## α-SrSi2, substitutional Ga impurity at the Si site, sublattice concentration 1/16
r2SCAN results
remark: doubtful
substitution energy: -0.32 eV

## Cr5P4I4 (P3m1), substitutional Br impurity at the I site (3-fold site), sublattice concentration 1/8
PBEsol results
substitution energy: -0.55 eV

## Sn2PtS2Se4 (Cm), substitutional Cl impurity at the S site (next to 2 Pt and 1 Sn), sublattice concentration 1/6
LDA results
remark: doubtful: it includes the strain energy of another functional's geometry
substitution energy: -0.01 eV

## luzonite-type InGa3As4, substitutional Sn impurity at the Ga site, sublattice concentration 1/12
PBEsol results
remark: doubtful
substitution energy: 1.09 eV

## Cd2SeTe (P3m1), substitutional Sb impurity at the Te site, sublattice concentration 1/9
PBE results
remark: doubtful: it includes the strain energy of another functional's geometry
substitution energy: 1.77 eV

## MgZn2S3 (R3m), substitutional Ga impurity at the Zn site (site 1 of 2), sublattice concentration 1/8
PBE results
remark: doubtful: it includes the strain energy of another functional's geometry
substitution energy: 1.43 eV

## CaTaFe4 (F-43m), Hf substituting for Ta, 1 in 4
rSCAN results
remark: doubtful: it includes the strain energy of another functional's geometry
substitution energy: -0.61 eV

## AuLaO2 (P6_3/mmc), substitutional Mg impurity at the La site, sublattice concentration 1/8
PBEsol results
substitution energy: 4.76 eV

## ZrN (P6_3/mmc), substitutional C impurity at the N site, doped at 1 in 18, biaxially strained by +0.8% in the (0001) plane
LAK results
remark: doubtful: it includes the strain energy of another functional's geometry
substitution energy: 1.94 eV

## Sc2InGaO6 (R3), Ge substituting for Ga, 1 in 4
SevenNet-0 (machine-learned potential) results
substitution energy: 1.08 eV

## WS2 (P63/mmc), I substituting for S, 1 in 16
r²SCAN+D3(BJ) results
remark: doubtful: it includes the strain energy of another functional's geometry
substitution energy: 2.71 eV

## WAl5 (P6322), Ga substituting for Al (site 2 of 3), 1 in 30
PBE results
substitution energy: 0.29 eV

## Li2SnWO6 (R3), Cd substituting for Li (site 1 of 2), 1 in 8
LDA results
remark: doubtful: it includes the strain energy of another functional's geometry
substitution energy: 3.54 eV

## Ge2Sn3 (C2/m), Bi substituting for Ge (site 1 of 2), 1 in 12
RPBE results
remark: doubtful: it includes the strain energy of another functional's geometry
substitution energy: 0.06 eV

## D019 MgCd3 (P6_3/mmc), substitutional Hg impurity at the Cd site, sublattice concentration 1/18
PBE results
substitution energy: -0.06 eV

## TiPt3Si4 (Pm), substitutional As impurity at the Si site (site 1 of 4), sublattice concentration 1/16
PBEsol results
remark: doubtful: it includes the strain energy of another functional's geometry
substitution energy: 0.56 eV